DFT results

1. Ge2SbSe3 (P2_1/m, #11): HSE06 calculated energy band gap 0.00 eV
2. SrGeV2O8 (C2/m): r2SCAN shear modulus 40.6 GPa, tensile modulus 101 GPa, Poisson's ratio ν 0.25, mass per unit volume 3.93 g cm⁻³, modulus of hydrostatic compression 56.7 GPa, universal anisotropy factor A_U 1.2
3. Ca2ScNbO6 (P21/c): r2SCAN B/G 1.74, longitudinal sound velocity 8.29 km s⁻¹, transverse speed of sound 4.73 km s⁻¹, average sound speed v_avg 5.25 km s⁻¹, T_D 680 K, κ_ph,min 1.9 W/(m·K)
4. TiPdZn (P4/nmm, #129): r2SCAN reflectivity (450 nm) 58 %, reflectivity (550 nm) 64 %, reflectivity (633 nm) 65 %, reflectivity (650 nm) 64 %
5. Th3Ir2Ge4 (C2/m): r2SCAN bare plasma frequency ω_pl 2.33 eV, √⟨v_F²⟩ 3.74 ×10⁵ m/s, interconnect figure of merit ρλ 36.3 ×10⁻¹⁶ Ω m², min. plasma freq. 2.08 eV, maximum plasma energy ħω_p 2.49 eV, product of resistivity and electron mean free path along the most favourable axis 33.2 ×10⁻¹⁶ Ω m²
6. Sr3Ag (Pnma, #62): r2SCAN mass per unit volume 3.58 g cm⁻³
7. Ta5W4Mn (P4/mmm): r2SCAN L* 77, CIELAB a* 1, yellowness (b*) 1, CIELAB chroma C* 1
8. Nb2InB (R-3m, #166): r2SCAN resistivity–mean free path product along the worst axis 36.0 ×10⁻¹⁶ Ω m²